the reaction AlI2* → AlI* + I* on Cu(111)
functional: harmonic transition-state theory on rev-vdW-DF2
remark: this method missed its lab check on barriers; the saddle has no imaginary mode on a rigid slab
decadic logarithm of the forward rate coefficient in s⁻¹ at 200 °C: 12.5
decadic logarithm of the forward rate coefficient in s⁻¹ at 300 °C: 12.5
decadic logarithm of the forward rate coefficient in s⁻¹ at 400 °C: 12.5
log10 of the reverse rate constant in s⁻¹ at 300 °C, per site at unit coverages: 11.6

clean (100)-oriented TiN surface, reaction [C2H3O2]* + Zr(NMe2)4 → NMe2* + [C2H3O2]Zr(NMe2)3* (Zr(NMe2)4 = tetrakis(dimethylamido)zirconium) at a full inhibitor layer of acetic acid (bound by AcOH → C2H3O2* + ½ H2; 5.6 per nm²), surface cell area 1.78 nm²
functional: r2SCAN+rVV10
remark: an unconfirmed saddle
reacting Zr-O distance at the transition state: 2.16 Å
reacting N-Ti distance at the transition state: 2.47 Å
reacting Zr-N distance at the transition state: 2.44 Å
reacting O-Ti distance at the transition state: 4.19 Å

gaseous Si(SiCl3), name: (trichlorosilyl)silicon
functional: CCSD(T)//ωB97X-D3(BJ)
remark: not checked against measurements
vertical ionization potential: 7.78 eV
IP_ad (cation rearranges during geometry optimization): 7.41 eV
vertical electron affinity EA_v: 1.34 eV
adiabatic electron affinity (AEA): 2.50 eV
vertical photodetachment energy of the anion: 2.84 eV

diamond cubic Si (Fd-3m), Ta on Si's site, charge -1, spin 1, about Td symmetry, nucleus: Si with 4 Si at 2.36 Å, 6.67 Å from the atom with the most spin, mean of 12 alike
functional: PBEsol on HSE06 geometries
remark: the isotropic part lacks core polarization
isotropic ²⁹Si hyperfine parameter A_iso: -3.09 MHz
²⁹Si anisotropic hyperfine parameter b (with A∥ = a + 2b): -0.05 MHz

pristine Co(0001), reaction C4H9S* → C4H9* + S* at a full inhibitor layer of butanethiol (bound by BuSH → C4H9S* + ½ H2; 6.1 per nm²), surface cell area 1.47 nm²
functional: RPBE//r2SCAN+rVV10
remark: r2SCAN+rVV10 missed its lab check on layers' densities and losses; other bonds change too
Ea: 1.10 eV

gas-phase protolysis Rh(cod)Cp + HCOOH → Rh(HCOO)(cod) + CpH, cod: 1,5-cyclooctadiene
functional: transition-state theory with Eckart tunneling on PBE0-D3(BJ)//ωB97X-D3(BJ)
remark: the same calculation in ωB97M-V missed its lab check on rates; part of the path wasn't followed, so the barrier may be higher
log10(k∞/cm³ molecule⁻¹ s⁻¹) at 100 °C: -27.9
log10(k∞/cm³ molecule⁻¹ s⁻¹) at 200 °C: -25.3
log10(k∞/cm³ molecule⁻¹ s⁻¹) at 300 °C: -23.5
log10(k∞/cm³ molecule⁻¹ s⁻¹) at 400 °C: -22.2

hydroxylated monoclinic ZrO2(-111) facet bearing 4.5 bridging OH groups per square nanometer, reaction [C4H9S]* + Ru(EtCp)2 → EtCp* + [C4H9S]Ru(EtCp)* (Ru(EtCp)2 = bis(ethylcyclopentadienyl)ruthenium) at a full inhibitor layer of butanethiol (bound by BuSH + OH* → C4H9S* + H2O; 3.0 per nm²), less one molecule per cell,, 1.33 nm² periodic slab, gas held at 10 Pa
functional: transition-state theory on rev-vdW-DF2//r2SCAN+rVV10
remark: not checked against measurements; from a constrained structure, not a true saddle; the product can fall back, so it assumes a further step that takes 1 s; the separated products may be too high; with estimated vibrations
log10 of the site-normalised net rate (s⁻¹) at 150 °C, parallel reactions not considered: -23.9
log10 of the site-normalised net rate (s⁻¹) at 250 °C, parallel reactions not considered: -22.2
log10 of the site-normalised net rate (s⁻¹) at 350 °C, parallel reactions not considered: -21.0

the reaction Ir(cod)Cp(g) + 26 HCOOH(g) → Ir(s) + 39 CO(g) + 43/2 H2(g) + 13 H2O(g), cod: 1,5-cyclooctadiene
functional: rev-vdW-DF2
remark: this method missed its lab check, putting depositions too far uphill
electronic reaction energy ΔEr: 41.82 eV
free energy change of the reaction at 200 °C, 1 bar of each gas: 3.50 eV
free energy change of the reaction at 300 °C, 1 bar of each gas: -3.12 eV
free energy change of the reaction at 400 °C, 1 bar of each gas: -9.75 eV

a-In–Ga–Zn–O with cation ratio In:Ga:Zn = 1:1:2, Ga atom (bonded to 4 O at 1.81 to 1.89 Å) (the lower in coupling of 2 such), defect-free quenched configuration #1
functional: LAK on r2SCAN geometries
remark: such values missed their lab check; a learned potential made the glass
NQCC C_Q for Ga-71: 13.9 MHz

gaseous C9H12 (SMILES CC1=C(C)C(C)=C(C)[C]1)
functional: ωB97M-V//ωB97X-D3(BJ)
remark: not checked against measurements
adiabatic electron affinity (AEA): 1.32 eV

HCO adsorbed on the Mo(111) surface
functional: RPBE//rev-vdW-DF2
remark: the same calculation in rev-vdW-DF2 missed its lab check
E_f [CH4(g)/H2O(g)/H2(g) reference]: 1.39 eV

a-In–Ga–Zn–O with cation ratio In:Ga:Zn = 2:1:1, 99 O atoms, defect-free quenched configuration #6
functional: LAK on r2SCAN geometries
remark: such values missed their lab check; a learned potential made the glass
mean absolute ¹⁷O NQCC (C_Q) over all O nuclei: 3.21 MHz
⟨abs(C_Q)⟩ of ¹⁷O over the 44 sites with 3 metal–O bonds each: 4.16 MHz
⟨abs(C_Q)⟩ of ¹⁷O over the 55 sites with 4 metal–O bonds each: 2.45 MHz